With PET-MAD-S 1.6 (machine-learned potential), we obtain for Cu3NbS3Se (R3m) an elastic stiffness constant C44 of 32.02 GPa, a polycrystalline Poisson's ratio ν (Hill average) of 0.240, an isotropic aggregate VP of 4.006 km s⁻¹, a shear sound speed (polycrystalline) of 2.344 km s⁻¹ and a ΘD (elastic) of 279.5 K.